Co2AsPO8 (P-1); r²SCAN+rVV10; mean electron effective mass: 1.12 electron masses
GaIrLaN (P4/nmm); r²SCAN+SOC; formation energy: -1.0 eV per atom